Si(001)/SiO2 interface, model 2, Si dangling bond (backed by three Si, a centre of the Pb family) near the interface, 1.2 Å into the Si from interface 2, total charge 0, reaction: Si-H + H2O → Si-OH + H2 by r2SCAN+rVV10 (remark: one path at one site in one model; not checked against measurements) -> energy of the initial state relative to the neutral passivated site alone and H2O in the gas 0.13 eV, energy of the final state relative to the neutral passivated site alone and H2O in the gas -0.19 eV
TeZn in F-43m, #216, three-layer (111) twin lamella, both faces together by PBEsol on r2SCAN geometries -> step in an electron's potential energy across the fault (going towards the cation face) -0.021 eV
low-density non-crystalline InGaZnO4 (mass density 5.24 g/cm³), Ga atom (bonded to 4 O; 3.18 Å from the defect) at interstitial H (charge -1; as H on metal; nearest metals Ga at 1.6 Å, Zn at 3.1 Å, Zn at 3.2 Å, Ga at 3.2 Å and Zn at 3.3 Å) by LAK on r2SCAN geometries (remark: such values missed their lab check; a learned potential made the glass; usually not the lowest form at this charge; the sign means little, as η is near 1) -> quadrupole coupling C_Q of ⁷¹Ga 20.0 MHz
single Zn adatom on a free-standing pristine 1H-WSe2 monolayer by HSE06+rVV10 on r2SCAN+rVV10 geometries (remark: the same calculation in r2SCAN+rVV10 missed its lab check) -> binding energy (at its deepest site, against the free atom, positive if bound) 0.21 eV, energy relative to the free atom (at the transition state for passing through) 4.08 eV
a free-standing (100) film of 8 cation layers cut from tetragonal (P42/nmc) ZrO2, indexed on a 3.6 × 3.6 × 5.2 Å cell, with 1 × (O replaced by 2 F) on each face per 37 Å² cell by one-shot HSE06 on r2SCAN+rVV10 orbitals and geometries (remark: not checked against measurements; it may have no barrier to the lower form; only metastable) -> surface energy (mean of both faces, relative to the crystal and free HF and H2O at 0 K) 0.24 J/m2, energy relative to the bulk monoclinic (P21/c) phase and free HF and H2O at 0 K 166.7 meV per cation
Ca/Ta co-substituted wurtzite GaN with cation-site fractions of 4.17% Ca and 2.08% Ta, stress-free, one quasi-random Ga45Ca2TaN48 cell by r2SCAN+rVV10 (remark: this method missed its lab check) -> optical permittivity perpendicular to c 5.51, optical permittivity along c 5.68
lone palladium adatom on suspended monolayer graphene with a carbon monovacancy, at the transition state for passing through by r2SCAN+rVV10 -> distance from the sheet's mid-plane 0.36 Å, Bader charge of Pd 0.39 e, Hirshfeld moment of Pd 0.00 μB, net spin moment 0 μB, shortest Pd-C distance 1.81 Å, deformation energy of the sheet 2.59 eV
gas-phase reaction Hf(CH3O)(MeCp)2(CH3) + cyclo[NHSiH2NHSiH2] → Hf(cyclo[NSiH2NHSiH2])(CH3O)(MeCp)2 + CH4, second reactant: a molecular model of a silazane ring of two Si; surface modeled: silicon nitride by ωB97X-D3(BJ) -> Hf-N distance (new bond in the first product) 2.07 Å, Hf-N Mayer bond order (new bond in the first product) 0.91, Hirshfeld charge on the Hf in the first product 0.61 e, H-C distance (new bond in the second product) 1.10 Å, H-C Mayer bond order (new bond in the second product) 1.00
Al(CH3) adlayer on the Co(0001) surface, 0.85 nm² cell by rev-vdW-DF2 (remark: at best metastable in rev-vdW-DF2; a forced packing, past saturation) -> work function (11.8 per nm²) 4.13 eV, mean Bader charge per adsorbate (11.8 per nm²) 0.86 e
In substituting for one Si atom in the top layer of the Ni/Si-terminated NiSi(111) surface, axes b < a < c by RPBE on rescaled rev-vdW-DF2 geometries (remark: the same calculation in rev-vdW-DF2 missed its lab check on pure metals) -> substitution energy (In taken from gaseous InH3 minus 3/2 H2, Si returned to solid Si) -1.66 eV, segregation energy (from the like site 4.9 Å deep, negative if this site is favored) -1.28 eV
interstitially incorporated Sc in amorphous Al2O3, charge +2, mean over cells' lowest sites by r²SCAN (remark: a learned potential made the glass; an electronic state is unsure; charge or spin leaves the guest in some cells) -> Bader charge of Sc 1.93 e, net spin moment 1 μB
a-In–Ga–Zn–O with cation ratio In:Ga:Zn = 3:2:1, Zn atom (bonded to 4 O; 2.47 Å from the defect) at an O vacancy holding one H (charge +1; as H on metal; the missing O was bonded to 2 In, 1 Ga and 1 Zn; nearest metals Ga at 1.9 Å, Zn at 2.5 Å, In at 2.7 Å, In at 3.1 Å and In at 3.6 Å) by r²SCAN (remark: such values missed their lab check; a learned potential made the glass) -> quadrupole coupling C_Q of ⁶⁷Zn 34.0 MHz, field-gradient asymmetry η 0.46
Si2N2O (amorphous), reaction Si-N + H2O → Si-OH + H-N of one molecule with one Si-N bond, at one 1.75 Å bond picked as typical, with the attacked Si bonded to 4 N, and the leaving N to 3 Si at angles of 90° and 151° to the bond by r2SCAN+rVV10 (remark: not checked against measurements; a learned potential made the glass; other bonds change too) -> energy of the molecule beside the bond before it reacts (relative to the free gas and the empty glass) 0.02 eV
a-In–Ga–Zn–O with cation ratio In:Ga:Zn = 1:4:1, O atom (bonded to 3 Ga and 1 Zn at 1.88 to 2.03 Å), defect-free, quenched sample 1 by r2SCAN with semicore states (remark: such values missed their lab check; a learned potential made the glass) -> quadrupole coupling C_Q of ¹⁷O -2.58 MHz
wurtzite ZnO with Ca on 8.33% of the cation sites, (0001) film at -1% biaxial strain, one quasi-random Zn44Ca4O48 cell, single domain by r2SCAN+rVV10 (remark: this method missed its lab check) -> piezoelectric constant d33,f of a clamped film (along its normal) 6.42 pm/V
Al(N(CH3)2)(CH3) adsorbed on Al-terminated Al3Ti(110) by rev-vdW-DF2 -> shortest bond from adsorbate Al to surface Ti 2.72 Å, shortest bond from adsorbate Al to surface Al 2.82 Å, shortest bond from adsorbate N to surface Al 2.00 Å, Al-C bond length within the adsorbate 1.98 Å, Al-N bond length within the adsorbate 2.00 Å, C-N bond length within the adsorbate 1.48 Å
CN4Si2 in Aea2, #41, Ti(Si) defect by r²SCAN (remark: this charge state isn't settled) -> distance from the Ti atom to its nearest neighbour, N (charge -2) 2.03 Å, displacement of the Ti atom from the lattice site (charge -2) 0.38 Å
reaction Ru(dmbd)(CO)3* → Ru(CH3C(CH)C(CH2)CH3)(CO)3* + H* on Ru(0001) precovered with 10.1 H per nm², 1.59 nm² cell, dmbd: 2,3-dimethylbutadiene by RPBE//rev-vdW-DF2 (remark: the search may have missed a lower arrangement of the layer) -> activation barrier from the adsorbed reactant 0.66 eV, energy of the transition state relative to the gas-phase reactant 0.39 eV
SiO2(101) (α-cristobalite, single SiOH: 4.9 nm⁻²), surface O atom (bonded to Si, and to Si of the adsorbate; level with the adsorbate-free surface's top heavy atom) beside the adsorbed product of the step O-H* + SiMe3(NEt2) → O-SiMe2(NEt2)* + CH4, coverage 0.61 per nm² by PBEsol ΔSCF on r2SCAN+rVV10 geometries (remark: its lab check passed, but had no case like this; the product may have lower forms) -> core-level O 1s binding energy (from the vacuum level of the adsorbate-free surface, calibrated to one measured line) 537.59 eV, core-level O 1s binding-energy shift (relative to the substrate's own line) -0.35 eV
O(2×1)/W(110) (θ = 0.50 ML, threefold hollow), reaction SiMe3(NMe2) → SiMe3* + NMe2* (dissociative adsorption), 1.13 nm² cell by r2SCAN+rVV10 -> Bader charge of the reacting W atom at the transition state 0.67 e, Bader charge of the reacting O atom at the transition state -1.35 e, Bader charge of the reacting Si atom at the transition state 2.94 e, Bader charge of the reacting N atom at the transition state -1.23 e
amorphous Ga2O3, Ga atom (neighbours O at 1.90, 1.93, 1.94, 1.94, 2.05 and 2.16 Å; nearest metal Ga at 2.99 Å; 4.32 Å from the defect) at an O vacancy (charge +1; the missing O was bonded to 3 Ga; nearest metals Ga at 1.9 Å, Ga at 2.3 Å, Ga at 2.9 Å, Ga at 3.2 Å and Ga at 3.5 Å) by HSE06 on r2SCAN geometries (remark: a learned potential made the glass; this form is never the stable one in HSE06) -> net s spin on the atom (in its PAW sphere) 0.001 electrons, net p spin on the atom (in its PAW sphere) 0.000 electrons, net d spin on the atom (in its PAW sphere) 0.001 electrons
gas-phase reaction between HfI4 and SiH3 yielding HfI3 and SiH3I by abstraction by PBE0-D3(BJ)//ωB97X-D3(BJ) (remark: the same calculation in ωB97M-V missed its lab check on transition metals' reaction enthalpies; strong spin-orbit coupling is left out) -> reaction enthalpy at 298 K 43.8 kJ/mol
gas-phase dissociative attachment (e + P(SiH3)3 → SiH3⁻ + P(SiH3)2) by r2SCAN-D4//ωB97X-D3(BJ) (remark: not checked against measurements) -> thermochemical threshold energy at 0 K 1.66 eV
monoclinic (P21/c) Hf0.5Zr0.5O2 with S on 3.12% of the anion sites, stress-free, one quasi-random Hf16Zr16O62S2 cell by LDA -> mean static permittivity (at fixed strain) 19.6, lowest principal static permittivity (at fixed strain) 16.0, middle principal static permittivity (at fixed strain) 20.3, highest principal static permittivity (at fixed strain) 22.5